Computed values

Experiment gives PtSb2 (Pa-3) a C44 of 59 GPa (pyrite, single crystal, 298 K, ultrasonic pulse-echo).
Q: What does optB88-vdW give for pyrite-type PtSb2 (space group Pa-3)?
A: The stiffness matrix element C33 is 205 GPa, the stiffness matrix element C44 is 42.5 GPa and the stiffness matrix element C66 is 42.5 GPa.

Task: estimate the B3LYP result for Cr2GeC MAX phase (space group P63/mmc).
Answer: stiffness matrix element C33 232 GPa, stiffness matrix element C44 84.0 GPa and stiffness matrix element C66 78.3 GPa

Task: estimate the r2SCAN+D4 result for Ni3Si (space group Pm-3m).
Answer: stiffness matrix element C33 359 GPa, stiffness matrix element C44 156 GPa and stiffness matrix element C66 156 GPa

Task: estimate the HSE06+D3 result for SnTi2C MAX phase.
Answer: stiffness matrix element C33 328 GPa, stiffness matrix element C44 127 GPa and stiffness matrix element C66 112 GPa